Simulation summary

TPSS predicts that SnGe3C6 [I-4m2] has a density of states within about 0.2 eV of the Fermi energy of 0.107 states/eV per atom.

HSE06 hybrid DFT gives HfMnO$_{9}$Pb$_{3}$Ti [P3m1] a net spin moment of 0.20 μB per atom.

AM05 predicts that Ag$_{3}$AlF$_{8}$ [C222] (+2% strain along the [100] axis, no transverse cell relaxation) has a density of states within about 0.4 eV of the Fermi energy of 0.547 states/eV per atom.

DFT-LDA predicts that copper(III) fluoride (CuF$_{3}$) [C2/m] (remark: doubtful: a missing or small moment may come from starting with too little spin, or none) has a highest spin moment of any atom of 0.000 μ_B.